amorphous InGaZnO4 (a-InGaZnO4), In atom (bonded to 5 O; 3.17 Å from the defect) at an O vacancy holding one H (charge -1; as H on metal; the missing O was bonded to 2 Ga and 1 Zn; nearest metals Ga at 1.9 Å, Zn at 2.1 Å, Ga at 2.7 Å, Ga at 3.1 Å and Zn at 3.4 Å) | HSE06 on r2SCAN geometries (remark: such values missed their lab check, which had only other elements; a learned potential made the glass; it may ionize in a larger cell; metals trap two of the electrons, and in HSE06 such forms are almost never as stable as charge +1) | ¹¹⁵In quadrupolar coupling constant C_Q 151 MHz